Calculated properties

Calculations on a surface Al atom (bonded to 5 O; 1.5 Å below the adsorbate-free surface's top heavy atom) beside intact adsorbed SiHCl3 on bare α-Al2O3(0001) (coverage 0.73 per nm²) with r2SCAN on r2SCAN+rVV10 geometries (remark: at best metastable, as a reacted form is lower; a bond of the surface opens) yield a ground-state q_Bader(Al) of 2.50 e and a Bader charge on core-ionised Al, counting the hole's positive charge of 2.96 e.